Computed values

Formula & Symmetry & Case & Theory & Remark & Complex binding energy (positive = bound) for neutral pair from neutral constituents [eV] \\
\hline
monoclinic HfO₂ & P2₁/c & barium–indium complex (Ba_Hf–In_Hf) & HSE & the host may rearrange around Ba_Hf–In_Hf(0); the host may rearrange around Ba_Hf(0) & 1.16 \\